First-principles data

Compound	Symmetry	System	Functional	Remark	Isotropic ³¹P hyperfine coupling a [MHz]	Axial ³¹P hyperfine coupling b (A∥ = a + 2b) [MHz]
zinc-blende GaP	F-43m	vacancy of P next to interstitial H, charge -1, spin 1/2, about Cs symmetry, nucleus: P with 4 Ga at 2.35 to 2.42 Å, 5.78 Å from the atom with the most spin, mean of 2 alike	HSE06	the isotropic part lacks core polarization	75.4	9.32